| Formula | Symmetry | Method | Formation energy from the elements [eV atom⁻¹] |
|---|---|---|---|
| tetragonal Hg2CdZnTe4 | P-42m | r2SCAN+rVV10 | -0.33 |